Calculated properties

indium zinc oxide (amorphous, 2 In per 1 Zn), In atom (bonded to 6 O; 2.75 Å from the defect) (the lower in coupling of 2 such) at interstitial H (charge -1; as a hydroxyl; nearest metals In at 2.4 Å, In at 2.7 Å, In at 2.7 Å, In at 2.8 Å and Zn at 2.8 Å) by LAK on r²SCAN geometries (remark: such values missed their lab check, which had only other elements; a learned potential made the glass; the structure isn't a minimum in HSE06; it may ionize in a larger cell; metals trap two of the electrons, and in HSE06 such forms are almost never as stable as charge +1) -> ¹¹⁵In NMR quadrupolar coupling parameter C_Q -173 MHz
amorphous In-Ga-Zn oxide (In:Ga:Zn = 2:1:3), In atom (bonded to 6 O; 3.49 Å from the defect) at interstitial H (charge -1; as H on metal; nearest metals Zn at 1.6 Å, Zn at 1.7 Å, Zn at 2.8 Å, Zn at 2.8 Å and Ga at 3.0 Å) by LAK on r²SCAN geometries (remark: such values missed their lab check, which had only other elements; a learned potential made the glass; usually not the lowest form at this charge; the sign means little, as η is near 1) -> ¹¹⁵In NMR quadrupolar coupling parameter C_Q -209 MHz
amorphous In-Ga-Zn oxide (In:Ga:Zn = 5:1:6), In atom (bonded to 5 O; to 6 O without the defect; 3.50 Å from the defect) at interstitial H (charge -1; as H on metal; nearest metals In at 1.8 Å, In at 1.9 Å, In at 2.8 Å, Ga at 3.1 Å and In at 3.5 Å) by LAK on r²SCAN geometries (remark: such values missed their lab check, which had only other elements; a learned potential made the glass; usually not the lowest form at this charge; includes a lasting rearrangement of the glass) -> ¹¹⁵In NMR quadrupolar coupling parameter C_Q 192 MHz
indium zinc oxide (amorphous, 1 In per 1 Zn), In atom (bonded to 5 O; 3.54 Å from the defect) at interstitial H (charge -1; as H on metal; nearest metals Zn at 1.7 Å, Zn at 1.8 Å, Zn at 2.8 Å, Zn at 3.1 Å and In at 3.5 Å) by DFT (r2SCAN) (remark: such values missed their lab check, which had only other elements; a learned potential made the glass; usually not the lowest form at this charge) -> ¹¹⁵In NMR quadrupolar coupling parameter C_Q 207 MHz, quadrupolar asymmetry parameter ηQ 0.50
amorphous In-Ga-Zn oxide (In:Ga:Zn = 3:1:1), In atom (bonded to 6 O; 3.94 Å from the defect) at an O vacancy with one H 2.7 Å away (charge -1; as H on metal; the missing O was bonded to 4 In; the metals nearest to the vacant site are In at 1.9 Å, In at 2.3 Å, In at 2.6 Å, In at 2.7 Å and In at 2.8 Å) by HSE06 on r²SCAN geometries (remark: such values missed their lab check, which had only other elements; a learned potential made the glass; it may ionize in a larger cell; metals trap two of the electrons, and in HSE06 such forms are almost never as stable as charge +1) -> ¹¹⁵In NMR quadrupolar coupling parameter C_Q -198 MHz
indium gallium oxide (amorphous, 3 In per 1 Ga), In atom (bonded to 6 O; to 7 O without the defect; 2.60 Å from the defect) at interstitial H (charge -1; as a hydroxyl; nearest metals In at 2.5 Å, In at 2.5 Å, In at 2.6 Å, In at 2.8 Å and In at 3.2 Å) by HSE06 on r²SCAN geometries (remark: such values missed their lab check, which had only other elements; a learned potential made the glass; metals trap two of the electrons, and in HSE06 such forms are almost never as stable as charge +1; includes a lasting rearrangement of the glass) -> ¹¹⁵In NMR quadrupolar coupling parameter C_Q 158 MHz
indium gallium oxide (amorphous, 1 In per 2 Ga), In atom (bonded to 5 O; 3.94 Å from the defect) at interstitial H (charge +1; as a hydroxyl; nearest metals Ga at 2.3 Å, Ga at 2.4 Å, In at 2.8 Å, Ga at 3.0 Å and Ga at 3.0 Å) by DFT (r2SCAN) (remark: such values missed their lab check, which had only other elements; a learned potential made the glass; the sign means little, as η is near 1) -> ¹¹⁵In NMR quadrupolar coupling parameter C_Q -263 MHz, quadrupolar asymmetry parameter ηQ 0.97
amorphous indium gallium zinc oxide with an atomic ratio of In:Ga:Zn = 1:3:6, In atom (bonded to 6 O; to 5 O without the defect; 2.75 Å from the defect) at interstitial H (charge -1; as a hydroxyl; nearest metals Zn at 2.3 Å, Zn at 2.3 Å, Zn at 2.6 Å, Zn at 2.7 Å and In at 2.8 Å) by HSE06 on r²SCAN geometries (remark: such values missed their lab check, which had only other elements; a learned potential made the glass; metals trap two of the electrons, and in HSE06 such forms are almost never as stable as charge +1) -> ¹¹⁵In NMR quadrupolar coupling parameter C_Q 125 MHz
indium gallium oxide (amorphous, 2 In per 1 Ga), In atom (bonded to 5 O and 1 H; to 6 O without the defect; 2.23 Å from the defect) at an O vacancy holding one H (charge +1; as H on metal; the missing O was bonded to 2 In and 1 Ga; nearest metals Ga at 2.0 Å, In at 2.1 Å, In at 2.2 Å, In at 3.4 Å and In at 3.6 Å) by HSE06 on r²SCAN geometries (remark: such values missed their lab check, which had only other elements; a learned potential made the glass; includes a lasting rearrangement of the glass; the sign means little, as η is near 1) -> ¹¹⁵In NMR quadrupolar coupling parameter C_Q -119 MHz
amorphous In-Ga-Zn oxide (In:Ga:Zn = 3:1:2), In atom (bonded to 6 O; 3.84 Å from the defect) at an O vacancy holding two H (charge 0; as two H on metals; the missing O was bonded to 4 In; nearest metals In at 2.1 Å, In at 2.2 Å, In at 2.5 Å, In at 2.5 Å and Ga at 3.6 Å) by LAK on r²SCAN geometries (remark: such values missed their lab check, which had only other elements; a learned potential made the glass) -> ¹¹⁵In NMR quadrupolar coupling parameter C_Q 62 MHz
amorphous InGaZnO4 (a-InGaZnO4), In atom (bonded to 5 O; 3.97 Å from the defect) at an O vacancy (charge +2; the missing O was bonded to 1 In and 2 Zn; nearest metals Zn at 2.0 Å, In at 2.2 Å, Zn at 2.4 Å, Ga at 2.7 Å and Ga at 2.7 Å) by LAK on r²SCAN geometries (remark: such values missed their lab check, which had only other elements; a learned potential made the glass) -> ¹¹⁵In NMR quadrupolar coupling parameter C_Q 215 MHz
indium zinc oxide (amorphous, 5 In per 1 Zn), In atom (bonded to 6 O; 3.73 Å from the defect) at interstitial H (charge -1; as H on metal; nearest metals In at 1.9 Å, In at 1.9 Å, In at 3.2 Å, In at 3.2 Å and In at 3.5 Å) by HSE06 on r²SCAN geometries (remark: such values missed their lab check, which had only other elements; a learned potential made the glass; usually not the lowest form at this charge; includes a lasting rearrangement of the glass) -> ¹¹⁵In NMR quadrupolar coupling parameter C_Q -234 MHz
amorphous In-Zn oxide (In:Zn = 1:2), In atom (bonded to 6 O at 2.06 to 2.42 Å), defect-free, quenched sample 7 by r²SCAN with semicore states (remark: such values missed their lab check, which had only other elements; a learned potential made the glass) -> ¹¹⁵In NMR quadrupolar coupling parameter C_Q -224 MHz
amorphous indium gallium zinc oxide with an atomic ratio of In:Ga:Zn = 1:4:1, In atom (bonded to 6 O; 3.39 Å from the defect) at interstitial H (charge +1; as a hydroxyl; nearest metals Ga at 2.3 Å, Zn at 2.3 Å, Ga at 2.4 Å, Ga at 2.5 Å and In at 2.8 Å) by LAK on r²SCAN geometries (remark: such values missed their lab check, which had only other elements; a learned potential made the glass) -> ¹¹⁵In NMR quadrupolar coupling parameter C_Q 127 MHz
indium gallium oxide (amorphous, 1 In per 1 Ga), In atom (bonded to 5 O; to 6 O without the defect; 2.64 Å from the defect) at an O vacancy holding one H (charge +1; as H on metal; the missing O was bonded to 3 In and 1 Ga; nearest metals Ga at 1.9 Å, In at 2.3 Å, In at 2.6 Å, In at 2.7 Å and Ga at 3.6 Å) by HSE06 on r²SCAN geometries (remark: such values missed their lab check, which had only other elements; a learned potential made the glass) -> ¹¹⁵In NMR quadrupolar coupling parameter C_Q 208 MHz
amorphous indium gallium zinc oxide with an atomic ratio of In:Ga:Zn = 3:2:1, In atom (bonded to 6 O; to 5 O without the defect; 3.76 Å from the defect) at interstitial H (charge -1; as a hydroxyl; nearest metals Ga at 2.4 Å, In at 2.8 Å, Zn at 2.9 Å, Zn at 3.0 Å and Ga at 3.6 Å) by DFT (r2SCAN) (remark: such values missed their lab check, which had only other elements; a learned potential made the glass; it may ionize in a larger cell; metals trap two of the electrons, and in HSE06 such forms are almost never as stable as charge +1; includes a lasting rearrangement of the glass) -> ¹¹⁵In NMR quadrupolar coupling parameter C_Q -176 MHz, quadrupolar asymmetry parameter ηQ 0.53
indium zinc oxide (amorphous, 1 In per 3 Zn), In atom (bonded to 5 O; 2.58 Å from the defect) at an O vacancy (charge +2; the missing O was bonded to 2 In and 2 Zn; nearest metals Zn at 2.3 Å, Zn at 2.4 Å, In at 2.5 Å, In at 2.6 Å and Zn at 2.9 Å) by HSE06 on r²SCAN geometries (remark: such values missed their lab check, which had only other elements; a learned potential made the glass) -> ¹¹⁵In NMR quadrupolar coupling parameter C_Q -289 MHz
amorphous In-Ga-Zn oxide (In:Ga:Zn = 4:1:1), In atom (bonded to 4 O; to 5 O without the defect; 2.64 Å from the defect) at an O vacancy (charge +2; the missing O was bonded to 4 In; nearest metals In at 2.2 Å, In at 2.5 Å, In at 2.5 Å, In at 2.6 Å and In at 3.1 Å) by HSE06 on r²SCAN geometries (remark: such values missed their lab check, which had only other elements; a learned potential made the glass) -> ¹¹⁵In NMR quadrupolar coupling parameter C_Q -298 MHz
amorphous In-Ga-Zn oxide (In:Ga:Zn = 2:3:1), In atom (bonded to 5 O; to 4 O without the defect; 2.84 Å from the defect) at interstitial H (charge +1; as a hydroxyl; nearest metals Ga at 2.5 Å, In at 2.6 Å, In at 2.8 Å, In at 2.8 Å and In at 3.1 Å) by DFT (r2SCAN) (remark: such values missed their lab check, which had only other elements; a learned potential made the glass; the sign means little, as η is near 1) -> ¹¹⁵In NMR quadrupolar coupling parameter C_Q -249 MHz, quadrupolar asymmetry parameter ηQ 0.98
indium gallium oxide (amorphous, 1 In per 5 Ga), In atom (bonded to 5 O at 2.07 to 2.16 Å), no defects, quench #6 by LAK on r²SCAN geometries (remark: such values missed their lab check, which had only other elements; a learned potential made the glass) -> ¹¹⁵In NMR quadrupolar coupling parameter C_Q 325 MHz
amorphous In-Ga-Zn oxide (In:Ga:Zn = 2:1:2), In atom (neighbours O at 2.00, 2.06, 2.14, 2.19 and 2.33 Å; nearest metal Zn at 2.84 Å; 2.23 Å from the defect) at an O vacancy (charge +2; the missing O was bonded to 2 In and 1 Ga; nearest metals Ga at 2.0 Å, In at 2.2 Å, In at 2.5 Å, Ga at 3.3 Å and Zn at 3.6 Å) by HSE06 on r²SCAN geometries (remark: such values missed their lab check, which had only other elements; a learned potential made the glass; includes a lasting rearrangement of the glass) -> ¹¹⁵In NMR quadrupolar coupling parameter C_Q -377 MHz, quadrupolar asymmetry parameter ηQ 0.27
indium zinc oxide (amorphous, 1 In per 5 Zn), In atom (bonded to 6 O at 2.13 to 2.33 Å), no defects, quench #6 by LAK on r²SCAN geometries (remark: such values missed their lab check, which had only other elements; a learned potential made the glass) -> ¹¹⁵In NMR quadrupolar coupling parameter C_Q -164 MHz
amorphous In2O3 (a-In2O3), In atom (bonded to 6 O; 2.64 Å from the defect) at interstitial H (charge +1; as a hydroxyl; nearest metals In at 2.5 Å, In at 2.6 Å, In at 2.7 Å, In at 2.8 Å and In at 3.0 Å) by DFT (r2SCAN) (remark: such values missed their lab check, which had only other elements; a learned potential made the glass) -> ¹¹⁵In NMR quadrupolar coupling parameter C_Q -154 MHz, quadrupolar asymmetry parameter ηQ 0.66
amorphous indium gallium zinc oxide with an atomic ratio of In:Ga:Zn = 10:1:1, In atom (bonded to 4 O and 1 H; to 5 O without the defect; 2.02 Å from the defect) at an O vacancy holding one H (charge +1; as H on metal; the missing O was bonded to 4 In; nearest metals In at 2.1 Å, In at 2.1 Å, In at 2.5 Å, In at 2.9 Å and Zn at 3.7 Å) by HSE06 on r²SCAN geometries (remark: such values missed their lab check, which had only other elements; a learned potential made the glass) -> ¹¹⁵In NMR quadrupolar coupling parameter C_Q 419 MHz